Relaxed structures from a DFT study of these cases:
- interstitial H in CuAl (C2/m)
- off-center H on Al's site in CuAl (C2/m)
- H at a vacancy of Cu near Cu on Al's site in CuAl (C2/m)
- the rearranged defect that began as H on Al's site in CuAl (C2/m)
- off-center H on Cu's site in CuAl (C2/m)
- interstitial H next to a vacancy of Cu in CuAl (C2/m)

They can include metastable forms and reference structures, such as a clean host or a free molecule. Learned potentials proposed many of the starting structures, and made any amorphous part.

A periodic cell (Al120Cu120H), relaxed in r2SCAN:
241
Lattice="-8.0556 -12.1939 -5.623 -8.0556 12.1939 -5.623 15.8991 0 -5.6252" pbc="T T T"
Cu -2.405 0 -15.572
Al -0.158 0 -14.281
Al -2.177 -2.035 -14.057
Al -2.177 2.035 -14.057
Al 1.797 -2.031 -13.846
Al -4.193 0 -13.84
Al 1.797 2.031 -13.846
Cu 5.696 -8.114 -12.599
Cu -0.293 -6.096 -12.597
Cu 5.697 -4.064 -12.6
Cu -0.292 -2.031 -12.601
Cu -6.282 0 -12.595
Cu 5.697 0 -12.601
Cu -0.292 2.031 -12.601
Cu 5.697 4.064 -12.6
Cu -0.293 6.096 -12.597
Cu 5.696 8.114 -12.599
Cu 4.049 -6.09 -12.527
Cu -1.939 -4.065 -12.53
Cu -7.925 -2.033 -12.531
Cu 4.049 -2.031 -12.533
Cu -1.94 0 -12.534
Cu -7.925 2.033 -12.531
Cu 4.049 2.031 -12.533
Cu -1.939 4.065 -12.53
Cu 4.049 6.09 -12.527
Al 6.392 -10.151 -11.271
Al 0.402 -8.129 -11.272
Al 6.393 -6.092 -11.269
Al 0.401 -4.063 -11.273
Al -5.586 -2.032 -11.271
Al 6.39 -2.032 -11.274
Al -11.565 0 -11.268
Al 0.402 0 -11.273
Al -5.586 2.032 -11.271
Al 6.39 2.032 -11.274
Al 0.401 4.063 -11.273
Al 6.393 6.092 -11.269
Al 0.402 8.129 -11.272
Al 6.392 10.151 -11.271
Al 3.305 -8.128 -11.219
Cu 7.843 -8.126 -11.247
Al -2.682 -6.097 -11.22
Cu 1.853 -6.095 -11.247
Cu -4.133 -4.064 -11.247
Al 3.304 -4.062 -11.221
Cu -10.119 -2.033 -11.246
Al -2.681 -2.032 -11.22
Cu 1.853 -2.031 -11.25
Al -8.667 0 -11.222
Cu -4.134 0 -11.244
Al 3.307 0 -11.224
Cu -10.119 2.033 -11.246
Al -2.681 2.032 -11.22
Cu 1.853 2.031 -11.25
Cu -4.133 4.064 -11.247
Al 3.304 4.062 -11.221
Al -2.682 6.097 -11.22
Cu 1.853 6.095 -11.247
Al 3.305 8.128 -11.219
Cu 7.843 8.126 -11.247
Cu 5.646 -8.126 -9.965
Cu -0.341 -6.097 -9.962
Cu -6.328 -4.063 -9.963
Cu 5.646 -4.064 -9.964
Cu -12.32 -2.031 -9.965
Cu -0.341 -2.032 -9.963
Cu -6.328 0 -9.96
Cu 5.648 0 -9.965
Cu -12.32 2.031 -9.965
Cu -0.341 2.032 -9.963
Cu -6.328 4.063 -9.963
Cu 5.646 4.064 -9.964
Cu -0.341 6.097 -9.962
Cu 5.646 8.126 -9.965
Cu 4 -10.162 -9.898
Cu -1.986 -8.129 -9.897
Cu 4 -6.095 -9.897
Cu -1.988 -4.064 -9.896
Cu -7.975 -2.033 -9.896
Cu 4.001 -2.032 -9.898
Cu -13.969 0 -9.898
Cu -1.987 0 -9.896
Cu -7.975 2.033 -9.896
Cu 4.001 2.032 -9.898
Cu -1.988 4.064 -9.896
Cu 4 6.095 -9.897
Cu -1.986 8.129 -9.897
Cu 4 10.162 -9.898
Al 1.911 -10.162 -8.651
Al 7.897 -8.13 -8.652
Al -10.07 -6.101 -8.653
Al 1.911 -6.097 -8.65
Al 7.895 -4.07 -8.653
Al -10.066 -2.032 -8.651
Al 1.911 -2.032 -8.653
Al 7.901 0 -8.651
Al -10.066 2.032 -8.651
Al 1.911 2.032 -8.653
Al 7.895 4.07 -8.653
Al -10.07 6.101 -8.653
Al 1.911 6.097 -8.65
Al 7.897 8.13 -8.652
Al 1.911 10.162 -8.651
Al -4.074 -8.128 -8.649
Al -4.076 -4.063 -8.649
Al -4.077 0 -8.649
Al -4.076 4.063 -8.649
Al -4.074 8.128 -8.649
Al -0.105 -8.129 -8.435
Al -6.089 -6.094 -8.437
Al 5.879 -6.096 -8.433
Al -12.085 -4.063 -8.435
Al -0.106 -4.064 -8.435
Al 11.847 -4.082 -8.424
Al -6.094 -2.033 -8.434
Al 5.884 -2.032 -8.437
Al -12.084 0 -8.436
Al -0.104 0 -8.437
Al 11.831 0 -8.424
Al -6.094 2.033 -8.434
Al 5.884 2.032 -8.437
Al -12.085 4.063 -8.435
Al -0.106 4.064 -8.435
Al 11.847 4.082 -8.424
Al -6.089 6.094 -8.437
Al 5.879 6.096 -8.433
Al -0.105 8.129 -8.435
Al -2.121 -10.161 -8.22
Al -8.098 -8.116 -8.209
Al 3.865 -8.13 -8.221
Al -2.122 -6.096 -8.219
Al 9.851 -6.105 -8.221
Al -8.111 -4.067 -8.219
Al 3.865 -4.062 -8.22
Al -2.122 -2.032 -8.218
Al 9.845 -2.045 -8.223
Al -8.113 0 -8.221
Al 3.867 0 -8.223
Al -2.122 2.032 -8.218
Al 9.845 2.045 -8.223
Al -8.111 4.067 -8.219
Al 3.865 4.062 -8.22
Al -2.122 6.096 -8.219
Al 9.851 6.105 -8.221
Al -8.098 8.116 -8.209
Al 3.865 8.13 -8.221
Al -2.121 10.161 -8.22
Cu -4.208 -10.16 -6.972
Cu 1.776 -8.129 -6.973
Cu -4.211 -6.095 -6.973
Cu 1.776 -4.066 -6.975
Cu -4.212 -2.033 -6.97
Cu 7.762 -2.033 -6.973
Cu 1.777 0 -6.976
Cu -4.212 2.033 -6.97
Cu 7.762 2.033 -6.973
Cu 1.776 4.066 -6.975
Cu -4.211 6.095 -6.973
Cu 1.776 8.129 -6.973
Cu -4.208 10.16 -6.972
Cu -5.856 -8.128 -6.904
Cu 0.129 -6.096 -6.907
Cu -5.859 -4.065 -6.907
Cu 6.116 -4.065 -6.907
Cu 0.131 -2.033 -6.906
Cu 12.108 -2.034 -6.916
Cu -5.861 0 -6.909
Cu 6.119 0 -6.909
Cu 13.746 0 -6.947
Cu 0.131 2.033 -6.906
Cu 12.108 2.034 -6.916
Cu -5.859 4.065 -6.907
Cu 6.116 4.065 -6.907
Cu 0.129 6.096 -6.907
Cu -5.856 8.128 -6.904
Al 2.471 -2.034 -5.652
Al 2.471 2.034 -5.652
Al -6.605 -10.159 -5.599
Al -3.516 -8.129 -5.648
Al -0.613 -8.129 -5.599
Al -6.605 -6.096 -5.601
Cu -2.066 -6.096 -5.623
Al 2.471 -6.098 -5.649
Cu -8.057 -4.062 -5.624
Al -3.518 -4.065 -5.64
Al -0.612 -4.064 -5.596
Cu 3.922 -4.065 -5.623
Al -6.605 -2.033 -5.601
Cu -2.065 -2.03 -5.623
Al 5.375 -2.032 -5.599
Cu 9.911 -2.033 -5.627
Cu -8.058 0 -5.626
Al -3.523 0 -5.646
Al -0.61 0 -5.605
Cu 3.925 0 -5.629
Al 8.458 0 -5.649
Al 11.359 0 -5.598
Al -6.605 2.033 -5.601
Cu -2.065 2.03 -5.623
Al 5.375 2.032 -5.599
Cu 9.911 2.033 -5.627
Cu -8.057 4.062 -5.624
Al -3.518 4.065 -5.64
Al -0.612 4.064 -5.596
Cu 3.922 4.065 -5.623
Al -6.605 6.096 -5.601
Cu -2.066 6.096 -5.623
Al 2.471 6.098 -5.649
Al -3.516 8.129 -5.648
Al -0.613 8.129 -5.599
Al -6.605 10.159 -5.599
Cu -5.911 -8.13 -4.272
Cu -4.266 -6.101 -4.343
Cu 0.081 -6.099 -4.273
Cu -5.915 -4.066 -4.274
Cu 1.727 -4.064 -4.341
Cu -4.266 -2.034 -4.331
Cu 0.079 -2.029 -4.261
Cu 7.716 -2.032 -4.34
Cu -5.917 0 -4.281
Cu 1.731 0 -4.35
Cu 6.068 0 -4.274
Cu -4.266 2.034 -4.331
Cu 0.079 2.029 -4.261
Cu 7.716 2.032 -4.34
Cu -5.915 4.066 -4.274
Cu 1.727 4.064 -4.341
Cu -4.266 6.101 -4.343
Cu 0.081 6.099 -4.273
Cu -5.911 8.13 -4.272
Al -2.025 -2.133 -3.056
Al -2.025 2.133 -3.056
Al 3.979 0 -3.029
H -2.001 0 -2.95
Al 1.972 -2.037 -2.814
Al 7.949 0 -2.812
Al 1.972 2.037 -2.814
Al 0 0 -2.584
Cu 2.219 0 -1.268
Cu -0.003 0 -0.022

A periodic cell (Al119Cu120H), relaxed in r2SCAN:
240
Lattice="-8.0556 -12.1939 -5.623 -8.0556 12.1939 -5.623 15.8991 0 -5.6252" pbc="T T T"
Cu -2.406 0.001 -15.597
Al -0.156 0 -14.278
Al -2.172 -2.031 -14.072
Al 3.815 -0.001 -14.058
Al -2.173 2.032 -14.07
Al -4.198 0 -13.873
Al 1.799 -2.035 -13.842
Al 1.799 2.032 -13.843
Cu 5.702 -8.108 -12.593
Cu -0.292 -6.095 -12.598
Cu 5.7 -4.059 -12.595
Cu -0.293 -2.031 -12.6
Cu -6.277 0 -12.603
Cu 5.698 0 -12.596
Cu -0.293 2.033 -12.6
Cu 5.699 4.06 -12.596
Cu -0.293 6.097 -12.596
Cu 5.697 8.112 -12.596
Cu 4.051 -6.09 -12.531
Cu -1.938 -4.062 -12.532
Cu -7.925 -2.033 -12.535
Cu 4.053 -2.031 -12.527
Cu -1.94 0 -12.539
Cu -7.925 2.032 -12.535
Cu 4.053 2.03 -12.528
Cu -1.938 4.063 -12.532
Cu 4.05 6.09 -12.535
Al 6.371 -10.176 -11.312
Al 0.407 -8.129 -11.274
Al 6.396 -6.093 -11.27
Al 0.402 -4.063 -11.272
Al -5.585 -2.032 -11.273
Al 6.402 -2.029 -11.271
Al -11.576 -0.002 -11.272
Cu -4.133 0 -11.259
Al 0.4 0.001 -11.271
Al -5.585 2.032 -11.273
Al 6.398 2.03 -11.271
Al 0.403 4.065 -11.273
Al 6.395 6.094 -11.272
Al 0.409 8.131 -11.275
Al 6.368 10.178 -11.319
Al 3.309 -8.13 -11.228
Cu 7.841 -8.136 -11.248
Al -2.683 -6.094 -11.222
Cu 1.856 -6.096 -11.248
Cu -4.133 -4.064 -11.249
Al 3.306 -4.062 -11.219
Cu 7.847 -4.061 -11.244
Cu -10.122 -2.033 -11.247
Al -2.681 -2.031 -11.227
Cu 1.854 -2.03 -11.244
Al -8.667 -0.001 -11.226
Al 3.309 0 -11.217
Cu -10.121 2.03 -11.248
Al -2.681 2.032 -11.226
Cu 1.855 2.032 -11.246
Cu -4.134 4.064 -11.248
Al 3.307 4.063 -11.221
Cu 7.846 4.063 -11.245
Al -2.683 6.096 -11.223
Cu 1.857 6.099 -11.249
Al 3.313 8.134 -11.235
Cu 5.645 -8.136 -9.974
Cu -0.341 -6.095 -9.964
Cu -6.329 -4.063 -9.965
Cu 5.651 -4.062 -9.96
Cu -12.318 -2.034 -9.963
Cu -0.343 -2.031 -9.96
Cu -6.328 0 -9.965
Cu 5.664 0.001 -9.958
Cu -12.318 2.031 -9.964
Cu -0.342 2.032 -9.962
Cu -6.329 4.064 -9.965
Cu 5.648 4.064 -9.962
Cu -0.34 6.098 -9.965
Cu 5.647 8.137 -9.976
Cu 4.001 -10.174 -9.913
Cu -1.986 -8.13 -9.899
Cu 4.003 -6.097 -9.898
Cu -1.99 -4.062 -9.894
Cu -7.976 -2.032 -9.897
Cu 4.005 -2.03 -9.893
Cu -13.965 -0.001 -9.896
Cu -1.99 0.001 -9.897
Cu -7.977 2.032 -9.897
Cu 4.004 2.031 -9.894
Cu -1.988 4.064 -9.896
Cu 4.003 6.1 -9.9
Cu -1.986 8.13 -9.899
Cu 4.002 10.176 -9.918
Al 1.914 -10.162 -8.66
Al -4.077 -8.129 -8.652
Al 7.898 -8.131 -8.654
Al 1.912 -6.095 -8.651
Al -4.081 -4.067 -8.651
Al -4.082 0 -8.658
Al 1.911 6.097 -8.652
Al -4.078 8.128 -8.651
Al 7.898 8.13 -8.655
Al 1.914 10.162 -8.662
Al -10.063 -6.098 -8.647
Al 7.912 -4.049 -8.641
Al -10.065 -2.032 -8.649
Al 1.91 -2.029 -8.646
Al 7.932 0.006 -8.64
Al -10.066 2.031 -8.65
Al 1.911 2.03 -8.647
Al -4.079 4.063 -8.649
Al 7.905 4.056 -8.643
Al -10.063 6.098 -8.649
Al -0.105 -8.128 -8.437
Al -6.099 -6.098 -8.433
Al 5.886 -6.097 -8.438
Al -12.082 -4.064 -8.434
Al -0.107 -4.064 -8.435
Al -6.099 -2.033 -8.43
Al 5.893 -2.029 -8.437
Al -0.11 0.001 -8.431
Al -6.095 2.034 -8.435
Al 5.889 2.032 -8.436
Al -12.083 4.061 -8.434
Al -0.106 4.065 -8.436
Al -6.101 6.099 -8.431
Al 5.884 6.099 -8.438
Al -0.106 8.128 -8.437
Al -2.123 -10.164 -8.222
Al -8.122 -8.142 -8.226
Al 3.868 -8.13 -8.224
Al -2.123 -6.097 -8.219
Al 9.852 -6.099 -8.221
Al -8.11 -4.064 -8.217
Al 3.865 -4.064 -8.217
Al -2.127 -2.034 -8.215
Al 9.882 -2.003 -8.203
Al -8.109 0 -8.217
Al 3.87 0 -8.216
Al -2.126 2.035 -8.217
Al 9.862 2.027 -8.191
Al -8.111 4.062 -8.218
Al 3.864 4.067 -8.218
Al -2.123 6.096 -8.219
Al 9.854 6.094 -8.219
Al -8.127 8.149 -8.228
Al 3.868 8.133 -8.227
Al -2.123 10.163 -8.223
Cu -4.214 -10.164 -6.975
Cu 1.778 -8.13 -6.978
Cu -4.214 -6.099 -6.973
Cu 1.772 -4.062 -6.97
Cu -4.218 -2.033 -6.965
Cu 7.766 -2.036 -6.971
Cu 1.775 0 -6.971
Cu 13.657 0.004 -7.016
Cu -4.216 2.028 -6.966
Cu 7.756 2.039 -6.963
Cu 1.773 4.063 -6.972
Cu -4.214 6.095 -6.973
Cu 1.778 8.131 -6.979
Cu -4.215 10.161 -6.974
Cu -5.862 -8.133 -6.909
Cu 0.129 -6.096 -6.907
Cu -5.857 -4.063 -6.899
Cu 6.114 -4.068 -6.909
Cu 0.121 -2.03 -6.899
Cu 12.109 -2.044 -6.944
Cu -5.855 0.001 -6.903
Cu 6.126 0.001 -6.908
Cu 0.125 2.032 -6.902
Cu 12.112 2.055 -6.929
Cu -5.86 4.064 -6.905
Cu 6.11 4.07 -6.908
Cu 0.128 6.097 -6.907
Cu -5.864 8.131 -6.909
Al -3.498 -0.005 -5.673
Al 8.468 0 -5.653
Al 11.396 0.002 -5.738
Al -6.609 -10.165 -5.596
Al -3.52 -8.132 -5.649
Al -0.613 -8.131 -5.601
Al -6.606 -6.103 -5.6
Cu -2.067 -6.1 -5.624
Al 2.47 -6.098 -5.648
Al -3.52 -4.069 -5.644
Al -0.619 -4.064 -5.594
Cu 3.921 -4.064 -5.623
Al -6.582 -2.027 -5.574
Cu -2.077 -2.027 -5.606
Al 2.467 -2.031 -5.642
Al 5.374 -2.032 -5.603
Cu 9.92 -2.022 -5.635
Cu -8.041 0 -5.62
Al -0.617 0.001 -5.582
Cu 3.919 0 -5.621
Cu 15.891 -0.001 -5.627
Al -6.596 2.028 -5.588
Cu -2.071 2.032 -5.615
Al 2.467 2.031 -5.642
Al 5.371 2.033 -5.601
Cu 9.919 2.023 -5.634
Al -3.525 4.057 -5.641
Al -0.617 4.064 -5.595
Cu 3.92 4.066 -5.623
Al -6.604 6.099 -5.597
Cu -2.069 6.096 -5.622
Al 2.47 6.099 -5.649
Cu -8.058 8.136 -5.626
Al -3.522 8.127 -5.648
Al -0.615 8.129 -5.6
Al -6.61 10.163 -5.596
Cu -5.91 -8.133 -4.274
Cu -4.261 -6.1 -4.336
Cu 0.08 -6.098 -4.276
Cu -5.913 -4.087 -4.275
Cu 1.728 -4.067 -4.337
Cu -4.269 -2.053 -4.327
Cu 0.073 -2.035 -4.267
Cu 7.719 -2.032 -4.345
Cu 1.713 0 -4.327
Cu 6.067 0 -4.274
Cu -4.254 2.015 -4.298
Cu 0.075 2.036 -4.269
Cu 7.719 2.032 -4.343
Cu -5.908 4.063 -4.273
Cu 1.729 4.068 -4.338
Cu -4.262 6.089 -4.334
Cu 0.08 6.099 -4.274
Cu -5.909 8.127 -4.273
Cu -5.864 -0.009 -4.225
H -4.267 0.317 -3.979
Al -2.046 -1.975 -3.033
Al 3.974 0 -3.028
Al -2.025 1.995 -3.016
Al -4.026 -4.056 -2.813
Al 1.953 -2.031 -2.809
Al 7.951 -0.001 -2.815
Al 1.953 2.03 -2.809
Al -4.024 4.054 -2.808
Al -0.093 -0.001 -2.578
Cu 2.189 -0.001 -1.285

A periodic cell (Al119Cu120H), relaxed in r2SCAN:
240
Lattice="-8.0556 -12.1939 -5.623 -8.0556 12.1939 -5.623 15.8991 0 -5.6252" pbc="T T T"
Cu -0.209 0.012 -16.861
Cu -2.398 -0.011 -15.587
Al -0.149 0.005 -14.27
Al -2.152 -2.032 -14.077
Al -2.17 2.032 -14.06
Al 1.798 -2.033 -13.847
Al -4.187 -0.002 -13.85
Al 1.803 2.036 -13.845
Cu 5.699 -8.123 -12.592
Cu -0.288 -6.097 -12.598
Cu 5.698 -4.063 -12.598
Cu -0.29 -2.032 -12.589
Cu -6.279 -0.002 -12.601
Cu 5.696 -0.003 -12.598
Cu -0.286 2.035 -12.599
Cu 5.699 4.057 -12.593
Cu -0.286 6.098 -12.598
Cu 5.688 8.09 -12.551
Cu 4.052 -6.095 -12.529
Cu -1.937 -4.065 -12.534
Cu -7.931 -2.034 -12.534
Cu 4.05 -2.033 -12.533
Cu -1.937 0.002 -12.535
Cu -7.929 2.03 -12.531
Cu 4.051 2.03 -12.53
Cu -1.937 4.065 -12.533
Cu 4.048 6.1 -12.549
Al 6.413 10.163 -11.376
Al 6.399 -10.149 -11.262
Al 0.405 -8.131 -11.273
Al 6.394 -6.093 -11.269
Al 0.401 -4.064 -11.269
Cu -10.137 -2.033 -11.258
Al -5.585 -2.032 -11.274
Al 6.392 -2.032 -11.27
Al -11.593 -0.007 -11.292
Al 0.401 0 -11.273
Al -5.585 2.03 -11.275
Al 6.391 2.028 -11.27
Al 0.408 4.068 -11.273
Al 6.398 6.086 -11.264
Al 0.404 8.13 -11.272
Al 3.31 -8.129 -11.221
Al -2.681 -6.097 -11.225
Cu 1.857 -6.098 -11.244
Cu -4.13 -4.061 -11.248
Al 3.308 -4.064 -11.221
Al -2.67 -2.032 -11.229
Cu 1.855 -2.032 -11.248
Al -8.677 -0.002 -11.223
Cu -4.131 -0.003 -11.25
Al 3.308 -0.001 -11.221
Cu -10.126 2.031 -11.247
Al -2.68 2.033 -11.224
Cu 1.858 2.033 -11.243
Cu -4.133 4.063 -11.244
Al 3.313 4.066 -11.223
Al -2.682 6.098 -11.224
Cu 1.86 6.101 -11.249
Al 3.311 8.131 -11.246
Cu 7.848 8.117 -11.233
Cu 5.65 -8.125 -9.957
Cu -0.341 -6.1 -9.97
Cu -6.331 -4.065 -9.967
Cu 5.648 -4.064 -9.96
Cu -12.324 -2.033 -9.972
Cu -6.331 -0.001 -9.967
Cu 5.648 -0.001 -9.959
Cu -12.317 2.031 -9.967
Cu -0.34 2.037 -9.971
Cu -6.331 4.062 -9.964
Cu 5.65 4.06 -9.957
Cu -0.34 6.098 -9.966
Cu 5.656 8.142 -9.967
Cu 4.004 -10.164 -9.901
Cu -1.986 -8.129 -9.898
Cu 3.999 -6.095 -9.89
Cu -1.987 -4.065 -9.894
Cu -7.98 -2.034 -9.901
Cu -0.332 -2.032 -9.928
Cu 4.006 -2.032 -9.897
Cu -13.962 -0.001 -9.905
Cu -1.987 0.002 -9.894
Cu -7.978 2.032 -9.897
Cu 3.999 2.03 -9.89
Cu -1.986 4.066 -9.899
Cu 4.005 6.101 -9.903
Cu -1.994 8.131 -9.896
Cu 4.007 10.162 -9.905
Al 1.912 -10.162 -8.652
Al 7.907 -4.058 -8.651
Al -10.069 -2.034 -8.655
Al 1.927 -2.035 -8.653
Al -4.08 0.001 -8.653
Al -10.067 2.031 -8.65
Al -4.077 4.067 -8.651
Al 1.912 6.097 -8.652
Al -4.094 8.141 -8.658
Al 1.913 10.161 -8.655
Al -4.077 -8.129 -8.649
Al 7.911 -8.12 -8.647
Al -10.066 -6.098 -8.649
Al 1.91 -6.099 -8.642
Al -4.076 -4.06 -8.648
Al 7.906 -0.007 -8.65
Al 1.911 2.037 -8.643
Al 7.91 4.057 -8.647
Al -10.054 6.082 -8.639
Al 7.906 8.124 -8.646
Al -0.108 -8.129 -8.433
Al -6.092 -6.092 -8.431
Al 5.885 -6.093 -8.433
Al -12.082 -4.065 -8.439
Al -0.102 -4.086 -8.437
Al -6.1 -2.034 -8.435
Al 5.885 -2.033 -8.432
Al -12.082 -0.001 -8.44
Al -0.096 0.019 -8.444
Al -6.097 2.031 -8.435
Al 5.884 2.029 -8.433
Al -12.081 4.065 -8.433
Al -0.109 4.067 -8.433
Al -6.107 6.091 -8.426
Al 5.886 6.099 -8.438
Al -0.11 8.129 -8.436
Al -2.128 -10.168 -8.223
Al -8.111 -8.135 -8.216
Al 3.866 -8.13 -8.216
Al -2.119 -6.096 -8.215
Al 9.868 -6.07 -8.22
Al -8.11 -4.066 -8.219
Al 3.863 -4.067 -8.209
Al -2.127 -2.025 -8.207
Al 9.879 -2.034 -8.214
Al -8.114 -0.001 -8.222
Al 3.862 0 -8.209
Al -2.119 2.032 -8.217
Al 9.866 2.008 -8.219
Al -8.11 4.064 -8.216
Al 3.867 4.068 -8.217
Al -2.127 6.104 -8.222
Al 9.859 6.093 -8.221
Al 3.869 8.132 -8.228
Al -8.176 8.189 -8.232
Al -2.141 10.161 -8.22
Cu -4.214 -10.155 -6.971
Cu 1.775 -8.129 -6.973
Cu -4.21 -6.091 -6.968
Cu -4.212 -2.03 -6.975
Cu 0.116 -2.04 -6.975
Cu 7.768 -2.032 -6.976
Cu -4.213 2.038 -6.976
Cu 7.768 2.032 -6.975
Cu 1.776 4.066 -6.973
Cu -4.215 6.091 -6.973
Cu 1.778 8.131 -6.978
Cu -4.271 10.161 -7.011
Cu -5.857 -8.123 -6.906
Cu 0.129 -6.096 -6.898
Cu -5.853 -4.059 -6.897
Cu 1.764 -4.051 -6.947
Cu 6.12 -4.064 -6.905
Cu 12.105 -2.029 -6.896
Cu -5.866 -0.002 -6.909
Cu 1.764 -0.017 -6.946
Cu 6.119 0 -6.906
Cu 13.736 0.042 -6.922
Cu 0.131 2.038 -6.907
Cu 12.099 2.034 -6.92
Cu -5.857 4.061 -6.905
Cu 6.118 4.065 -6.911
Cu 0.127 6.097 -6.905
Cu -5.885 8.136 -6.936
Al -3.483 -4.051 -5.659
Al -3.529 0.002 -5.684
Al 2.472 6.099 -5.651
Al -3.535 8.134 -5.669
Al -6.598 -10.162 -5.606
Cu -8.049 -8.12 -5.617
Al -3.514 -8.12 -5.64
Al -0.615 -8.127 -5.596
Al -6.591 -6.089 -5.589
Cu -2.055 -6.088 -5.627
Al 2.47 -6.098 -5.639
Cu -8.052 -4.063 -5.621
Cu 3.916 -4.063 -5.622
Al -0.56 -4.012 -5.561
Al -6.607 -2.031 -5.59
Cu -2.03 -2.017 -5.584
Al 2.421 -2.029 -5.595
Al 5.36 -2.032 -5.602
Cu 9.911 -2.031 -5.624
Cu -8.055 0 -5.621
Al -0.535 -0.048 -5.589
Cu 3.919 0.001 -5.623
Al 8.458 0 -5.649
Al 11.364 0.001 -5.615
Al -6.592 2.027 -5.591
Cu -2.055 2.001 -5.624
Al 2.472 2.033 -5.641
Al 5.375 2.033 -5.6
Cu 9.913 2.03 -5.624
Cu -8.051 4.057 -5.618
Al -3.51 4.053 -5.641
Al -0.616 4.053 -5.591
Cu 3.922 4.066 -5.62
Al -6.599 6.097 -5.603
Cu -2.069 6.094 -5.624
Al -0.622 8.128 -5.599
Al -6.61 10.161 -5.614
Cu -4.283 -2.029 -4.383
Cu -5.901 -8.124 -4.275
Cu -4.24 -6.076 -4.324
Cu 0.077 -6.082 -4.272
Cu -5.891 -4.061 -4.26
Cu 1.715 -4.077 -4.312
Cu 7.711 -2.033 -4.34
Cu -5.897 0 -4.262
Cu 1.731 0.019 -4.302
Cu 6.065 -0.001 -4.275
Cu -4.245 2.019 -4.326
Cu 0.072 1.995 -4.269
Cu 7.716 2.033 -4.341
Cu -5.904 4.061 -4.274
Cu 1.724 4.066 -4.339
Cu -4.261 6.096 -4.344
Cu 0.08 6.092 -4.272
Cu -5.907 8.13 -4.279
H -1.188 -1.42 -4.232
Al 3.968 -0.01 -3.033
Al -2.001 2.037 -3.011
Al -3.923 -3.995 -2.861
Cu -1.952 -2.057 -2.907
Al 1.8 -2.036 -2.891
Al -3.941 -0.059 -2.852
Al 7.946 -0.001 -2.812
Al 1.953 2.042 -2.804
Al -4.025 4.064 -2.81
Al -0.13 -0.087 -2.616
Cu 2.167 -0.009 -1.319
